Within r²SCAN, a (001)-oriented surface of Al3Pt2Sr2 (space group C2/m, No. 12) (12.9 Å thick) (remark: doubtful) is found to have a density of states within about 0.2 eV of the Fermi level of 0.346 states/eV per atom.

Within LDA, the (001) surface of VCr3 (space group Cmcm) (6.0 Å film) is found to have a density of states within about 0.2 eV of the Fermi level of 1.334 states/eV per atom.